With r2SCAN+rVV10, we obtain for the (101) surface of AgBiS2 (P4/mmm) (remark: perhaps lowered by a distortion) a surface energy per unit area of 0.45 J/m2.
With the study of doping limits (r2SCAN+rVV10, against HSE06's band edges), we obtain for B4AsP3 (I-42m, no. 121) an n-type pinning energy below the CBM of -0.37 eV and a p-type doping limit above the VBM of -0.97 eV.